## CsZnP (P-6m2)
PBEsol results
atomic volume: 27.3 A^3/atom

## Al5 Co2 Ta1 (I4/mmm, #139), pressurized to 1.5 GPa
r2SCAN results
atomic volume: 13.3 A^3/atom